Calculations on Ti₄RuAlC₂ (P6̄m2) with GGA-PBEsol yield a lowest optical phonon at the zone centre (negative if imaginary) of 75.47 cm⁻¹, a resistivity from phonons at 300 K (in the basal plane) of 52.60 μΩ cm, a resistivity from phonons at 300 K (along c) of 79.43 μΩ cm, an electron-phonon coupling constant λ of 0.591 and an electrons' mean free path at 300 K of 2.749 nm. Calculations on Mg₂Zn₂SSe₃ (P3m1) (under uniaxial strain of +1% in the [112̄0] direction) with GGA-PBEsol yield a lowest optical phonon at the zone centre (negative if imaginary) of 36.43 cm⁻¹, a mean electronic relative permittivity of 5.773 and a long-wavelength refractive index (mean over directions) of 2.403. With GGA-PBEsol, we obtain for Al₄CO₄ (Cmc2₁) (+2% uniaxial deformation along [010], cell otherwise fixed) a lowest optical phonon at the zone centre (negative if imaginary) of 149.9 cm⁻¹, a mean electronic relative permittivity of 3.358 and a long-wavelength refractive index (mean over directions) of 1.832. In the lab, unstrained Al4CO4 (orthorhombic) shows a refractive index of 2.01 (at 589 nm, greatest principal value). Calculations on γ-TiAl (P4/mmm) (under uniaxial strain of -2% in the [001] direction) with HSE yield a lowest optical phonon at the zone centre (negative if imaginary) of 286.6 cm⁻¹. Calculations on tetrataenite (NiFe) (under uniaxial strain of -3% in the [100] direction) with HSE yield a lowest optical phonon at the zone centre (negative if imaginary) of 217.6 cm⁻¹. Calculations on HgZn3SSe3 (P3m1) with HSE yield a lowest optical phonon at the zone centre (negative if imaginary) of 28.54 cm⁻¹. With r²SCAN, we obtain for BaSr3Zn4In4 (Pm) a lowest optical phonon at the zone centre (negative if imaginary) of 47.95 cm⁻¹. Calculations on MgCd₂Zn₄O₇ (Cm) with HSE yield a lowest optical phonon at the zone centre (negative if imaginary) of 70.40 cm⁻¹. With HISS+SOC, we obtain for SrCa₄CdTe₆ (C2/m) a lowest optical phonon at the zone centre (negative if imaginary) of 29.44 cm⁻¹. With SevenNet-l3i5 (machine-learned potential), we obtain for CuNiSn4 (R-3m) a lowest optical phonon at the zone centre (negative if imaginary) of 41.63 cm⁻¹. With GGA-PBEsol, we obtain for Zr₃RhNi₂ (P4/mmm) a lowest optical phonon at the zone centre (negative if imaginary) of 63.66 cm⁻¹. Calculations on VRh₃ (Pm3̄m) (+2.4% uniaxial deformation along [001], cell otherwise fixed) with r²SCAN yield a lowest optical phonon at the zone centre (negative if imaginary) of 93.82 cm⁻¹.